Simulation summary

- Ga2GeS(101) surface [I-42d, tetragonal], top layer half a layer of Ga, then Ge, Ga and Ge, from the bulk band edges: HSE06 electron affinity χ 3.54 eV